Calculated properties

r²SCAN molecular dynamics predicts that the recoil ejection of O from the surface of bare m-ZrO₂(-111) surface (10.53 eV O recoil perpendicular to and away from the surface, site 0.45 Å below the outermost atom, 3 O–Zr surface bonds, cell area 1.33 nm², 0 K, one run) has an out-of-plane kinetic energy of the oxygen atom at 56.19 fs of 1.18 eV and an out-of-plane kinetic energy of the oxygen atom at 70.68 fs of 0.97 eV.
RPBE//r²SCAN+rVV10 gives the reaction Si-H* + Zr(NMe2)4 → Si-Zr(NMe2)3* + HNMe2 (ligand exchange on a hydrogen-ended surface) on Si(100)-(2×1):H, one H per surface dimer atom (cell cross-section 1.18 nm² parallel to the surface) (remark: not checked against measurements) an activation barrier from the adsorbed state of 0.54 eV, a ΔETS with reactants at infinite separation as reference of 1.05 eV, a barrier for the back reaction of the adsorbed products of 0.02 eV and an overall energy barrier including desorption (largest rise from any state to a later one) of 1.05 eV.
rev-vdW-DF2 gives the reaction 3 Ir(acac)(CO)2(g) + 5/3 Si3H8(g) → Ir3Si5(s) + 3 CH3C(O)CHCCH2(g) + 3/2 CO2(g) + 9/2 CO(g) + 20/3 H2(g) + 3/2 H2O(g) (acac: acetylacetonate) (remark: this method missed its lab check, putting depositions too far uphill) a ΔEel for the reaction of 1.89 eV, a ΔrG at 200 °C, pi = 1 bar for every gas of -6.76 eV, a ΔrG at 300 °C, pi = 1 bar for every gas of -8.36 eV and a ΔrG at 400 °C, pi = 1 bar for every gas of -9.98 eV.
r²SCAN+rVV10 gives germanium-doped monoclinic Hf₀.₅Zr₀.₅O₂, S.G. P21/c, 3.12% cation-site doping, 3.12% of O sites vacant and uncompensated (unstressed, disorder represented by a single Zr₁₆Hf₁₅GeO₆₂ quasirandom cell) a β of 99.3 degrees and a cell volume per cation of 34.72 Å³.